{"formula": "3C-SiC(001)-2×1:H", "case": "reaction SiCl2(g) + H* → SiHCl2* (insertion in a surface bond) at a surface Si atom, slab model with a 1.52 nm² lateral cell", "xc": "transition-state theory on HSE06-D3(BJ)//r²SCAN+rVV10", "remark": "not checked against measurements", "log10 r (r in s⁻¹ per free site), from the gas phase at 1 Torr and 1100 °C": 1.6, "log10 r (r in s⁻¹ per free site), from the gas phase at 1 Torr and 1350 °C": 1.7, "log10 r (r in s⁻¹ per free site), from the gas phase at 1 Torr and 1600 °C": 1.7, "log10[k(1100 °C)/s⁻¹], starting from the adsorbed state": 9.9, "log10[k(1350 °C)/s⁻¹], starting from the adsorbed state": 10.2, "log10[k(1600 °C)/s⁻¹], starting from the adsorbed state": 10.4}
{"formula": "Ge(111), with one H on each top Ge atom", "case": "etch step (*Ge)SiH2F + HF(g) → *GeH + SiH2F2(g) (HF breaking the last Si-Ge back bond), 1.25 nm² cell", "xc": "transition-state theory on RPBE//r²SCAN+rVV10", "remark": "r2SCAN+rVV10 missed its lab check on barriers", "log₁₀ of the barrier-crossing rate (s⁻¹ per free site) from the gas phase at 25 °C and 1 Torr": -19.5, "log₁₀ of the barrier-crossing rate (s⁻¹ per free site) from the gas phase at 250 °C and 1 Torr": -10.1, "log₁₀ of the barrier-crossing rate (s⁻¹ per free site) from the gas phase at 600 °C and 1 Torr": -5.0}
{"formula": "chlorinated monoclinic HfO2(-111) surface at a Cl coverage of 9.2 nm⁻²", "case": "ligand transfer Cl* + CF3COOH → CF3COO* + HCl, which hands CF3COO to a top Hf atom (originally bonded to 4 O and 3 Cl), periodic surface cell, 1.31 nm² in area", "xc": "transition-state theory on HSE06-D3(BJ)//r²SCAN+rVV10", "remark": "r2SCAN+rVV10 missed its lab check on barriers; a lower path may exist; includes the strain of a crowded layer", "log10 r (r in s⁻¹ per free site) from the gas phase at 1 Torr, 150 °C": -11.5, "log10 r (r in s⁻¹ per free site) from the gas phase at 1 Torr, 250 °C": -9.3, "log10 r (r in s⁻¹ per free site) from the gas phase at 1 Torr, 350 °C": -7.8, "log10 of the kinetic constant in s⁻¹ for the adsorbed molecule passing over the barrier at 150 °C": -5.4, "log10 of the kinetic constant in s⁻¹ for the adsorbed molecule passing over the barrier at 250 °C": -2.1, "log10 of the kinetic constant in s⁻¹ for the adsorbed molecule passing over the barrier at 350 °C": 0.1}
{"formula": "hydroxylated α-cristobalite SiO2(101) with 4.9 single silanols per nm²", "case": "reaction O-Cu(dmap)* + H2 → O-CuH* + Hdmap (co-reactant's ligand exchange; following O-H* + Cu(dmap)2 → O-Cu(dmap)* + Hdmap; the grafted Cu is bonded to one O and one OH of the surface; dmap = 1-dimethylamino-2-propoxo), slab model with a 1.63 nm² lateral cell", "xc": "transition-state theory on r²SCAN+rVV10", "remark": "this method missed its lab check on barriers; the products lie above the transition state; the reference surface relaxed to a lower form", "log10 r (r in s⁻¹ per free site), from the gas phase at 1 Torr and 100 °C": -11.5, "log10 r (r in s⁻¹ per free site), from the gas phase at 1 Torr and 200 °C": -8.2, "log10 r (r in s⁻¹ per free site), from the gas phase at 1 Torr and 300 °C": -6.0, "log10 r (r in s⁻¹ per free site), from the gas phase at 1 Torr and 400 °C": -4.5}
{"formula": "hydroxylated β-Ga2O3(010) with 5.8 terminal and 5.8 bridging OH/nm²", "case": "reaction O-InCl2* + H2O → O-InCl(OH)* + HCl (co-reactant's ligand exchange; following O-H* + InCl3 → O-InCl2* + HCl; the grafted In is bonded to one O and two OH of the surface), slab model with a 1.37 nm² lateral cell", "xc": "transition-state theory on RPBE//r²SCAN+rVV10", "remark": "r2SCAN+rVV10 missed its lab check on barriers; the barrier may be largely the molecule's release from another site", "log10 r (r in s⁻¹ per free site), from the gas phase at 1 Torr and 100 °C": -7.8, "log10 r (r in s⁻¹ per free site), from the gas phase at 1 Torr and 200 °C": -5.9, "log10 r (r in s⁻¹ per free site), from the gas phase at 1 Torr and 300 °C": -4.6, "log10 r (r in s⁻¹ per free site), from the gas phase at 1 Torr and 400 °C": -3.6}
{"formula": "dimerized Si0.5Ge0.5(100)-(2×1) with all dimer atoms singly capped by hydrogen", "case": "etch step (*Ge)(*Si)(*SiH)Ge(OH) + H2O(g) → (*Ge)(*SiH)Ge(OH)2 + *SiH (H2O breaking the Ge-Si back bond), at the Ge initially bonded to O (1.81 Å), Si (2.40 Å), Si (2.48 Å) and Ge (2.45 Å), breaking its 2.40 Å bond, 1.22 nm² cell", "xc": "transition-state theory on RPBE//r²SCAN+rVV10", "remark": "r2SCAN+rVV10 missed its lab check on barriers; one random arrangement of the alloy", "log₁₀ of the barrier-crossing rate (s⁻¹ per free site) from the gas phase at 25 °C and 1 Torr": -26.5, "log₁₀ of the barrier-crossing rate (s⁻¹ per free site) from the gas phase at 250 °C and 1 Torr": -14.4, "log₁₀ of the barrier-crossing rate (s⁻¹ per free site) from the gas phase at 600 °C and 1 Torr": -7.8}
{"formula": "β-Si3N4(0001) slab whose surface carries 6.0 F atoms and 6.0 NH species per nm²", "case": "ligand transfer F* + SiCl2(CH3)2 → Cl* + SiFCl(CH3)2, which hands Cl to a top Si atom (originally bonded to 3 N and 1 F), periodic surface cell, 1.50 nm² in area", "xc": "transition-state theory on ωB97M-V//r²SCAN+rVV10", "remark": "r2SCAN+rVV10 missed its lab check on barriers", "log10 r (r in s⁻¹ per free site) from the gas phase at 1 Torr, 150 °C": -21.4, "log10 r (r in s⁻¹ per free site) from the gas phase at 1 Torr, 250 °C": -17.3, "log10 r (r in s⁻¹ per free site) from the gas phase at 1 Torr, 350 °C": -14.5, "log10 of the kinetic constant in s⁻¹ for the adsorbed molecule passing over the barrier at 150 °C": -14.4, "log10 of the kinetic constant in s⁻¹ for the adsorbed molecule passing over the barrier at 250 °C": -9.5, "log10 of the kinetic constant in s⁻¹ for the adsorbed molecule passing over the barrier at 350 °C": -6.2}
{"formula": "otherwise H-terminated Ge(001)-(2×1)", "case": "reaction Si3H8(g) → Si2H5* + SiH3* (dissociative adsorption; Si2H5 goes to the Ge atom and SiH3 to the Sn atom) at the two atoms of one dimer (bare Ge and bare Sn), slab model with a 2.56 nm² lateral cell", "xc": "transition-state theory on rev-vdW-DF2//r²SCAN+rVV10", "remark": "r2SCAN+rVV10 missed its lab check on barriers; one fragment hasn't reached its own site", "log10 r (r in s⁻¹ per free site), from the gas phase at 1 Torr and 300 °C": 0.5, "log10 r (r in s⁻¹ per free site), from the gas phase at 1 Torr and 400 °C": 0.5, "log10 r (r in s⁻¹ per free site), from the gas phase at 1 Torr and 500 °C": 0.5, "log10[k(300 °C)/s⁻¹], starting from the adsorbed state": 8.0, "log10[k(400 °C)/s⁻¹], starting from the adsorbed state": 8.5, "log10[k(500 °C)/s⁻¹], starting from the adsorbed state": 8.9}
{"formula": "F-terminated diamond(100)-(2×1), one F per dimer atom", "case": "etch step (*C)2(*CF)CF + HF(g) → (*C)(*CF)CF2 + *CH (HF breaking the C-C back bond), simulation box with 1.01 nm² in-plane area", "xc": "transition-state theory on r²SCAN+rVV10", "remark": "this method missed its lab check on barriers", "log₁₀ of the barrier-crossing rate (s⁻¹ per free site) from the gas phase at 25 °C and 1 Torr": -109.7, "log₁₀ of the barrier-crossing rate (s⁻¹ per free site) from the gas phase at 250 °C and 1 Torr": -61.6, "log₁₀ of the barrier-crossing rate (s⁻¹ per free site) from the gas phase at 600 °C and 1 Torr": -35.9, "log base 10 of the per-second reaction rate constant of the adsorbed species at 25 °C": -103.4}
{"formula": "clean InN (11-20) facet", "case": "reaction N2H4(g) → N2H3* + H* (dissociative adsorption; N2H3 goes to the In atom and H to the N atom) at two bonded surface atoms (bare In and bare N), slab model with a 1.40 nm² lateral cell", "xc": "transition-state theory on RPBE//r²SCAN+rVV10", "remark": "r2SCAN+rVV10 missed its lab check on barriers; a higher saddle may lie on the way", "log10 r (r in s⁻¹ per free site), from the gas phase at 1 Torr and 700 °C": 2.1, "log10[k(400 °C)/s⁻¹], starting from the adsorbed state": 7.1, "log10[k(550 °C)/s⁻¹], starting from the adsorbed state": 8.3, "log10[k(700 °C)/s⁻¹], starting from the adsorbed state": 9.1}
{"formula": "clean mixed-dimer InP(001)-(2×4) surface", "case": "reaction CCl4(g) → CCl3* + Cl* (dissociative adsorption; CCl3 goes to the P atom and Cl to the In atom) at the two atoms of one dimer (bare In and bare P), slab model with a 2.77 nm² lateral cell", "xc": "transition-state theory on HSE06-D3(BJ)//r²SCAN+rVV10", "remark": "r2SCAN+rVV10 missed its lab check on barriers", "log10 r (r in s⁻¹ per free site), from the gas phase at 1 Torr and 400 °C": 1.3, "log10 r (r in s⁻¹ per free site), from the gas phase at 1 Torr and 550 °C": 1.6, "log10 r (r in s⁻¹ per free site), from the gas phase at 1 Torr and 700 °C": 1.9, "log10[k(400 °C)/s⁻¹], starting from the adsorbed state": 8.5, "log10[k(550 °C)/s⁻¹], starting from the adsorbed state": 9.4, "log10[k(700 °C)/s⁻¹], starting from the adsorbed state": 9.9}
{"formula": "bare GaAs (001) face with the α variant of the centered 4×4 reconstruction", "case": "reaction H2S(g) → SH* + H* (dissociative adsorption; SH goes to the Ga atom and H to the As atom) at the two atoms of one dimer (bare Ga and bare As), mid-block dimer, 1.28 nm² periodic cell", "xc": "transition-state theory on HSE06-D3(BJ)//r²SCAN+rVV10", "remark": "r2SCAN+rVV10 missed its lab check on barriers", "log10 r (r in s⁻¹ per free site), from the gas phase at 1 Torr and 400 °C": 1.9, "log10 r (r in s⁻¹ per free site), from the gas phase at 1 Torr and 550 °C": 2.0, "log10 r (r in s⁻¹ per free site), from the gas phase at 1 Torr and 700 °C": 2.1, "log10[k(400 °C)/s⁻¹], starting from the adsorbed state": 6.9, "log10[k(550 °C)/s⁻¹], starting from the adsorbed state": 7.8, "log10[k(700 °C)/s⁻¹], starting from the adsorbed state": 8.5}
{"formula": "fluorinated bixbyite In2O3(111), with 10.1 F per nm²", "case": "etch step HF(g) → F (on 1 In) + H (on 1 O) (HF splitting its H-F bond, starting over In and O), 1.78 nm² cell", "xc": "transition-state theory on ωB97M-V//r²SCAN+rVV10", "remark": "not checked against measurements; a higher saddle may lie on the way; the surface has many forms, and lower ones may exist", "log10 r (r in s⁻¹ per free site) from the gas phase at 1 Torr, 600 °C": 4.6, "log10 of the kinetic constant in s⁻¹ for the adsorbed molecule passing over the barrier at 25 °C": 2.2, "log10 of the kinetic constant in s⁻¹ for the adsorbed molecule passing over the barrier at 250 °C": 6.9, "log10 of the kinetic constant in s⁻¹ for the adsorbed molecule passing over the barrier at 600 °C": 9.3}
{"formula": "clean (010)-oriented α-MoO3 slab", "case": "ligand transfer O* + WOF4 → O-WOF3* + F*, which hands F to a top Mo atom (originally bonded to 6 O), periodic surface cell, 1.29 nm² in area", "xc": "transition-state theory on HSE06-D3(BJ)//r²SCAN+rVV10", "remark": "not checked against measurements; a higher saddle may lie on the way; a lower path may exist; the slab may be too thin", "log10 r (r in s⁻¹ per free site) from the gas phase at 1 Torr, 150 °C": -8.4, "log10 r (r in s⁻¹ per free site) from the gas phase at 1 Torr, 250 °C": -6.8, "log10 r (r in s⁻¹ per free site) from the gas phase at 1 Torr, 350 °C": -5.7, "log10 of the kinetic constant in s⁻¹ for the adsorbed molecule passing over the barrier at 150 °C": -2.9, "log10 of the kinetic constant in s⁻¹ for the adsorbed molecule passing over the barrier at 250 °C": -0.1, "log10 of the kinetic constant in s⁻¹ for the adsorbed molecule passing over the barrier at 350 °C": 1.9}
{"formula": "bare monoclinic ZrO2(-111)", "case": "ligand transfer O* + CF4 → O-CF3* + F*, which hands F to a top Zr atom (originally bonded to 6 O), 1.33 nm² cell", "xc": "transition-state theory on r²SCAN+rVV10", "remark": "not checked against measurements", "log10 r (r in s⁻¹ per free site) from the gas phase at 1 Torr, 150 °C": -18.3, "log10 r (r in s⁻¹ per free site) from the gas phase at 1 Torr, 250 °C": -14.4, "log10 r (r in s⁻¹ per free site) from the gas phase at 1 Torr, 350 °C": -11.7, "log10 of the kinetic constant in s⁻¹ for the adsorbed molecule passing over the barrier at 150 °C": -11.8, "log10 of the kinetic constant in s⁻¹ for the adsorbed molecule passing over the barrier at 250 °C": -7.2, "log10 of the kinetic constant in s⁻¹ for the adsorbed molecule passing over the barrier at 350 °C": -4.1}
{"formula": "bare r-TiO2(110) (r = rutile)", "case": "ligand transfer O* + PCl3 → O-PCl2* + Cl*, which hands Cl to a top Ti atom (originally bonded to 5 O), periodic surface cell, 1.15 nm² in area", "xc": "transition-state theory on RPBE//r²SCAN+rVV10", "remark": "not checked against measurements; a higher saddle may lie on the way; a lower path may exist; a spin crossing wasn't calculated; its electronic state is in doubt; other bonds change too; sensitive to the slab's thickness; the saddle covers only a later part of the step", "log10 r (r in s⁻¹ per free site) from the gas phase at 1 Torr, 150 °C": -18.2, "log10 r (r in s⁻¹ per free site) from the gas phase at 1 Torr, 250 °C": -15.0, "log10 r (r in s⁻¹ per free site) from the gas phase at 1 Torr, 350 °C": -12.8}
{"formula": "pristine AlN(10-10)", "case": "etch step SF6(g) → 3 F (each on 1 Al) + SF3 (on 1 N) (SF6 breaking its S-F bond), simulation box with 0.93 nm² in-plane area", "xc": "transition-state theory on HSE06-D3(BJ)//r²SCAN+rVV10", "remark": "not checked against measurements; a spin crossing wasn't calculated; its electronic state is in doubt", "log₁₀ of the barrier-crossing rate (s⁻¹ per free site) from the gas phase at 25 °C and 1 Torr": 1.5, "log₁₀ of the barrier-crossing rate (s⁻¹ per free site) from the gas phase at 250 °C and 1 Torr": 2.3, "log₁₀ of the barrier-crossing rate (s⁻¹ per free site) from the gas phase at 600 °C and 1 Torr": 3.0, "log base 10 of the per-second reaction rate constant of the adsorbed species at 25 °C": 6.4, "log base 10 of the per-second reaction rate constant of the adsorbed species at 250 °C": 9.5, "log base 10 of the per-second reaction rate constant of the adsorbed species at 600 °C": 11.2}
{"formula": "amorphous Si2N2O surface bearing 1.7 NH2 groups, 3.4 OH groups and 3.4 NH groups per square nanometer", "case": "etch step (*N)(*O)2Si(OH) + H2O(g) → (*N)(*O)Si(OH)2 + *OH (H2O breaking the Si-O back bond, with a neighbouring group of the surface as the proton's relay), initial d(Si-O) = 1.62, 1.63, 1.63 Å and d(Si-N) = 1.71 Å at the reacting Si, 1.63 Å bond broken, cell area 1.18 nm²", "xc": "transition-state theory on RPBE//r²SCAN+rVV10", "remark": "r2SCAN+rVV10 missed its lab check on barriers; a lower path may exist; its edge-sharing tetrahedra may be unusually reactive; one patch of a glass that a learned potential made; one site of one small amorphous model; the surface is metastable, as it has a lower form", "log₁₀ of the barrier-crossing rate (s⁻¹ per free site) from the gas phase at 250 °C and 1 Torr": -19.9, "log₁₀ of the barrier-crossing rate (s⁻¹ per free site) from the gas phase at 600 °C and 1 Torr": -11.2, "log base 10 of the per-second reaction rate constant of the adsorbed species at 25 °C": -33.2, "log base 10 of the per-second reaction rate constant of the adsorbed species at 250 °C": -13.4, "log base 10 of the per-second reaction rate constant of the adsorbed species at 600 °C": -2.9}
{"formula": "hydroxylated α-Al2O3(0001), with 15.3 bridging OH per nm²", "case": "reaction Ni(CO)4 → Ni(CO)3* + CO (neutral ligand's displacement), 1.37 nm² cell", "xc": "transition-state theory on RPBE//r²SCAN+rVV10", "remark": "not checked against measurements", "log10 r (r in s⁻¹ per free site), from the gas phase at 1 Torr and 100 °C": -16.9, "log10 r (r in s⁻¹ per free site), from the gas phase at 1 Torr and 200 °C": -12.7, "log10 r (r in s⁻¹ per free site), from the gas phase at 1 Torr and 300 °C": -9.9, "log10 r (r in s⁻¹ per free site), from the gas phase at 1 Torr and 400 °C": -8.0}
{"formula": "hydroxylated rutile SnO2(110) with 4.7 terminal OH and 4.7 bridging OH per nm²", "case": "reaction O-H* + ZnMe2 → O-ZnMe* + CH4 (first ligand exchange), slab model with a 1.29 nm² lateral cell", "xc": "transition-state theory on RPBE//r²SCAN+rVV10", "remark": "r2SCAN+rVV10 missed its lab check on barriers; sensitive to the slab's thickness", "log10 r (r in s⁻¹ per free site), from the gas phase at 1 Torr and 100 °C": -9.7, "log10 r (r in s⁻¹ per free site), from the gas phase at 1 Torr and 200 °C": -7.4, "log10 r (r in s⁻¹ per free site), from the gas phase at 1 Torr and 300 °C": -5.9, "log10 r (r in s⁻¹ per free site), from the gas phase at 1 Torr and 400 °C": -4.8}
{"formula": "amorphous AlOF model", "case": "ligand transfer F* + Zn(CH3)2 → CH3* + ZnF(CH3), which hands CH3 to a top Al atom (originally bonded to 4 F and 2 O), periodic surface cell, 1.39 nm² in area", "xc": "transition-state theory on rev-vdW-DF2//r²SCAN+rVV10", "remark": "r2SCAN+rVV10 missed its lab check on barriers; a higher saddle may lie on the way; a lower path may exist; one site of one small amorphous model; the barrier may be largely the molecule's release from another site; the products lie above the transition state; the starting site has a lower form", "log10 r (r in s⁻¹ per free site) from the gas phase at 1 Torr, 150 °C": -9.2, "log10 r (r in s⁻¹ per free site) from the gas phase at 1 Torr, 250 °C": -7.3, "log10 r (r in s⁻¹ per free site) from the gas phase at 1 Torr, 350 °C": -6.0, "log10 of the kinetic constant in s⁻¹ for the adsorbed molecule passing over the barrier at 150 °C": -1.2, "log10 of the kinetic constant in s⁻¹ for the adsorbed molecule passing over the barrier at 250 °C": 1.3, "log10 of the kinetic constant in s⁻¹ for the adsorbed molecule passing over the barrier at 350 °C": 3.1}
{"formula": "H-covered GaN(0001)", "case": "reaction AlCH3(g) + H* → AlH(CH3)* (insertion in a surface bond) at a surface Ga atom, H on three top atoms in four, 1.05 nm² cell", "xc": "transition-state theory on RPBE//r²SCAN+rVV10", "remark": "not checked against measurements; a higher saddle may lie on the way; a lower path may exist", "log10 r (r in s⁻¹ per free site), from the gas phase at 1 Torr and 900 °C": -2.2, "log10 r (r in s⁻¹ per free site), from the gas phase at 1 Torr and 1100 °C": -1.5, "log10[k(700 °C)/s⁻¹], starting from the adsorbed state": -2.5, "log10[k(900 °C)/s⁻¹], starting from the adsorbed state": 0.2, "log10[k(1100 °C)/s⁻¹], starting from the adsorbed state": 2.1}
{"formula": "otherwise Cl-terminated Si(001)-(2×1)", "case": "reaction GeH3SiH3(g) → GeH3* + SiH3* (dissociative adsorption) at the two atoms of one dimer (bare Si and bare Si), simulation box cross-sectional area: 2.36 nm2", "xc": "transition-state theory on HSE06-D3(BJ)//r²SCAN+rVV10 with a ωB97M-V cluster correction", "remark": "r2SCAN+rVV10 missed its lab check on barriers; a lower path may exist", "log10 of the barrier-crossing rate in s⁻¹ per vacant site from the gas phase at 400 °C and 1 Torr": -0.2, "log10 of the barrier-crossing rate in s⁻¹ per vacant site from the gas phase at 600 °C and 1 Torr": 0.3, "log10 of the barrier-crossing rate in s⁻¹ per vacant site from the gas phase at 800 °C and 1 Torr": 0.7, "log10 of the barrier-crossing rate in s⁻¹ per vacant site from the gas phase at 1000 °C and 1 Torr": 0.9, "base-10 log of the elementary-step rate constant, in s⁻¹, from the adsorbed initial state at 400 °C": 5.1, "base-10 log of the elementary-step rate constant, in s⁻¹, from the adsorbed initial state at 600 °C": 6.8}